r2SCAN+rVV10 with HSE06 band edges predicts that fluorine at the tellurium position in hexagonal MoTe2 (remark: this method missed its lab check) has a (+/0) CTL above the VBM of 0.79 eV and a (+/0) CTL below the CBM of 0.40 eV.
r2SCAN molecular dynamics gives one impact of a neutral 25 eV Ar atom on hydroxylated monoclinic HfO2(-111), 2.3 terminal and 2.3 bridging OH groups per square nanometre, after 3.1 OH-to-chlorine exchanges per square nanometre (along the surface normal, aiming point 0.1 Å from the uppermost Hf atom, trajectory missing O at the top by 1.87 Å and Hf 1.0 Å below the top by 0.10 Å, 0 K slab, depth d > 0 below the host's highest atom, d < 0 above it) (remark: the total energy wasn't well conserved; one trajectory, not a mean) a slab KE at t = 1.2 fs of 0.00 eV, a slab KE at t = 7.1 fs of 0.00 eV, a slab KE at t = 13 fs of 0.00 eV, a slab KE at t = 18.9 fs of 0.04 eV, a slab KE at t = 25 fs of 0.31 eV and a slab KE at t = 32.8 fs of 3.92 eV.
DFT-r2SCAN predicts that an In atom (with a share of the trapped electrons; neighbours O at 2.06, 2.09 and 2.13 Å; nearest metal Zn at 2.72 Å; 1.82 Å from the defect) at an O vacancy holding one H (charge -1; as H on metal; the missing O was bonded to 1 In and 2 Zn; nearest metals Zn at 1.6 Å, Zn at 1.8 Å, In at 1.8 Å, Zn at 2.8 Å and In at 2.9 Å) in a-In–Ga–Zn–O with cation ratio In:Ga:Zn = 1:1:4 (remark: a learned potential made the glass; metals trap two of the electrons, and in HSE06 such forms are almost never as stable as charge +1) has a gain ΔN_s in sphere-integrated s-state occupation, referenced to the same atom in the defect-free system of 0.10.
DFT-PBEsol predicts that Si/Ti co-doped tetragonal HfO2 (P42/nmc) with 6.25% Si and 6.25% Ti on the cation sites (zero pressure, one Hf28Si2Ti2O64 SQS) (remark: the same calculation in r2SCAN+rVV10 missed its lab check; the tetragonal cell is distorted, and is tetragonal only on average; the cell is held, and may deform if free) has an average low-frequency dielectric constant at constant strain of 50.6, a smallest principal component of the clamped static dielectric tensor of 19.9, an intermediate principal low-frequency dielectric constant at constant strain, ionic plus electronic of 63.3 and a highest principal static relative permittivity at constant strain of 68.7.
optB88-vdW//rev-vdW-DF2 gives the surface reaction CH3CH2OH* → CH3CHOH* + H* over Ir(111) at a Me-amd coverage of 2.5 per nm² (1.61 nm² cell, Me-amd: N,N'-dimethylacetamidinate) (remark: the same calculation in rev-vdW-DF2 missed its lab check on clean surfaces' barriers; any barrier to entering the layer is left out) an E_TS relative to the gas-phase reactant of 0.02 eV.
DFT-HSE06 predicts that In on Hf's site near the interface of amorphous HfO2 on amorphous InGa3Zn2O8 (0.4 Å into the amorphous HfO2 from interface 1, at a site bonded to 6 O) (remark: one site in one model; a metastable level; this method missed its lab check) has an energy of the vertical 0 → -1 charge transition level measured from the valence band edge of amorphous InGa3Zn2O8 of 2.70 eV, a relaxation energy after the vertical transition from charge 0 to -1 of 1.38 eV and a configuration coordinate displacement ΔQ for the 0/-1 transition of 3.9 amu^½ Å.
DFT-r2SCAN predicts that an antimony–hydrogen defect pair (Sb(Ge)–H(i)) in diamond-cubic Ge (at the measured lattice, charge 0, atom: Ge with 1 H at 1.60 Å, 3 Ge at 2.42 Å and 1 Sb at 3.03 Å, 1.6 Å from the defect) has a ground-state q_Bader(Ge) of 0.26 e and a Bader charge difference Δq of Ge (defective minus pristine crystal) of 0.26 e.
PBE0-D3(BJ)//ωB97X-D3(BJ) predicts that gaseous NbF5(NHMe2) (name: (dimethylamine)pentafluoroniobium) (remark: not checked against measurements; an electronic state is unsure) has a vertical first electron affinity of 0.60 eV.
rev-vdW-DF2 gives ligand release Al(CH3CH(CH2)CH3)Cl* → AlCl* + CH3CH(CH2)CH3* on the Al-terminated D023 ZrAl3(110) slab (remark: this method puts whole depositions too far uphill) a Δ_rE for separately adsorbed species of 0.42 eV.
r2SCAN with half a core hole gives an O atom (of a hydroxyl; neighbours In at 2.18 Å (which has 6 O), In at 2.19 Å (6 O); H at 0.970 Å; 0.97 Å from the defect) at interstitial H (charge +1; as a hydroxyl; nearest metals In at 2.7 Å, In at 2.8 Å, Zn at 2.9 Å, Zn at 2.9 Å and Ga at 3.1 Å) in amorphous In-Ga-Zn oxide (In:Ga:Zn = 1:1:2) (remark: such values missed their lab check; a learned potential made the glass) a change in oxygen K-edge X-ray absorption onset energy from that of the same atom without the defect of 2.23 eV and a centre-of-gravity shift of the O K-edge absorption spectrum with respect to the same atom in the defect-free cell of 1.37 eV.
LC-ωPBE-D3(BJ)/SMD//B3LYP-D4 predicts that the aqueous reaction of water with the AlP model cluster Al(OH)2(H2O)-PH2 that breaks the Al–P bond (3 further explicit waters, in pure water, an alternative to the lowest path found, hydrolysis) (remark: this method missed its lab check; the metal has fewer neighbors than in many solids, so may react far more easily than its film; the metal may hold too few waters; ωB97M-V's barriers on metals are below measured ones) has a Gibbs free energy barrier at 25 °C (largest rise from the reactants or any preceding minimum) of 41.3 kJ mol⁻¹.
DFT-PBEsol gives the Σ99 (771)[1-10] symmetric tilt grain boundary in rock-salt MgO (remark: not checked against measurements; a lower structure may exist; may depend on the cell's size) a grain-boundary energy, γ_GB of 1.630 J/m2.
HSE06 ΔSCF predicts that an O atom (bonded to 2 Si at 1.63 Å with an angle of 131°; 2.2 Å from the defect's centre; 0.8 Å into the 4H-SiC from the interface) at a Si vacancy (charge -1; spin moment 1 μB; 2.2 Å into the 4H-SiC from the interface) in a stack of SiO2 on 4H-SiC(11-20) (remark: atoms' shifts narrowly missed their lab check; one small model of the interface; the mean of any spin-split line; includes a wider rearrangement of the stack; atoms move off their sites; includes this model's interface dipole) has a core-level shift (CLS) of O 1s from its mean binding energy inside the pristine (defect-free) amorphous SiO2 of -1.40 eV.
ωB97X-D3(BJ) predicts that the product complex of the gas-phase ligand exchange Ir(acac)(cod) + TiCl4 → Ir(cod)Cl + Ti(acac)Cl3 (singlet; acac: acetylacetonate, cod: 1,5-cyclooctadiene) has a scissile Ir–O bond distance of 3.14 Å, an Ir–O Mayer BO (bond cleaved in the reaction) of 0.00, a scissile Ti–Cl bond distance of 2.52 Å, a Ti–Cl Mayer BO (bond cleaved in the reaction) of 0.60, a distance between the Ir and Cl atoms that become bonded in the reaction of 2.39 Å and an iridium-chlorine bond order from Mayer analysis for the bond that the reaction forms of 0.47.
harmonic transition-state theory on optB88-vdW//rev-vdW-DF2 predicts that the reaction Al(CH3)(Cp)* → Al(Cp)* + CH3* on Al/Co-terminated CoAl(110) (remark: the same calculation in rev-vdW-DF2 missed its lab check on barriers; an adsorbate's ring lies on the surface, and has nearly left its metal) has a log10 of the forward rate coefficient in s⁻¹ at 200 °C of 0.3, a log10 of the forward rate coefficient in s⁻¹ at 300 °C of 2.3 and a log10 of the forward rate coefficient in s⁻¹ at 400 °C of 3.7.
r2SCAN on HSE06 geometries gives a hafnium–nitrogen defect pair (Hf(Al)–N(O)) in corundum (Al2O3) (charge -1, spin 1/2, about C1 symmetry, nucleus: Al with 6 O at 1.85 to 2.00 Å, 3.46 Å from the atom with the most spin) (remark: the isotropic part lacks core polarization) an isotropic ²⁷Al HFCC of 18.3 MHz and a ²⁷Al anisotropic hyperfine constant b (A∥ = a + 2b) of 1.28 MHz.
DFT-r2SCAN predicts that an O atom (bonded to 4 In; 3.52 Å from the defect) at interstitial H (charge -1; as H on metal; nearest metals Zn at 1.6 Å, In at 2.6 Å, Zn at 2.7 Å, Ga at 3.1 Å and Zn at 3.1 Å) in a-In–Ga–Zn–O with cation ratio In:Ga:Zn = 5:1:6 (remark: such values missed their lab check; a learned potential made the glass; usually not the lowest form at this charge; includes a lasting rearrangement of the glass) has a C_Q(¹⁷O) of -3.07 MHz and an electric-field-gradient (EFG) asymmetry η of 0.39.
r2SCAN+rVV10 gives SiHCl3 adsorbed on the bare (100) facet of Cu (associative (non-dissociative) adsorption at 0.99 nm⁻²) (remark: at best metastable, as a reacted form is lower in r2SCAN+rVV10) a Bader charge on the adsorbate (net, positive for electron loss) of -0.06 e and a change in work function on adsorption (ΔΦ) of -0.34 eV.
PBEsol on rescaled r2SCAN geometries predicts that P bound to the Al vacancy in AlMo3 (Pm-3n, cubic) (Al vacancy creation plus P insertion beside 12 Mo, chemical potentials set by P2 gas and pure aluminum) (remark: not checked against measurements) has a dissolution energy neglecting zero-point vibrations of -1.26 eV and a heat of solution with the ZPE correction calculated in r2SCAN of -1.24 eV.
DFT-r2SCAN predicts that an O atom (bonded to 2 Ga and 2 Zn; 2.99 Å from the defect) at an O vacancy holding one H (charge -1; as H on metal; the missing O was bonded to 2 Ga and 1 Zn; nearest metals Ga at 1.9 Å, Zn at 2.1 Å, Ga at 2.6 Å, Zn at 3.0 Å and Zn at 3.1 Å) in amorphous ternary oxide containing gallium and zinc in a mole ratio of 1 to 1 (remark: not checked against measurements; a learned potential made the glass; metals trap two of the electrons; without the cell's charged background, about 0.2 eV higher per unit of positive charge; with the core hole its sign may differ) has an O 1s binding energy shift without final-state effects, relative to the O average in the defect-free film of 0.94 eV and an initial-state O 1s core-level shift (CLS) from the same atom's binding energy in the pristine structure of -0.12 eV.
optB88-vdW on rev-vdW-DF2 geometries gives an ordered monolayer of the carboxylic acid C9H18O2 (R-COOH → RCOO* + ½ H2, R = octyl) on pristine Ta(110) (remark: not checked against measurements; a small difference, which magnifies errors; at one density or more, a carboxylate has bent over, and binds through its carbon too) a ΔE per added molecule (4.35 → 5.21 molecules/nm², ΔE < 0 favorable) of -3.1 eV.
DFT (LDA) gives polar o-HfO2 co-doped on the cation sublattice with Ca (3.12%) and Ta (6.25%) (fully relaxed at zero stress, one Hf29Ta2CaO64 special quasirandom structure, uniform switching path that exchanges the polar and spacer layers) (remark: not checked against measurements; another path to the same state is lower) a ferroelectric switching barrier of 126.5 meV per formula unit.
ωB97M-V//ωB97X-D3(BJ) predicts that the gas-phase dissociation Ni(allyl)(hfac)⁻ → Ni(hfac)⁻ + allyl (hfac: hexafluoroacetylacetonato) (remark: not checked against measurements; the double hybrid and the other functionals disagree; a ground state's spin is unsure) has a ΔE_diss(0 K) of 2.36 eV.
DD-PBE0 on HSE06 geometries gives iridium at the zirconium position in baddeleyite (O2Zr) (charge -2, spin 1/2, about C1 symmetry, nucleus: Zr with 7 O at 2.05 to 2.22 Å, 3.58 Å from the atom with the most spin) (remark: this charge is never the stable one) a Voronoi spin population of the atom of 0.002 electrons.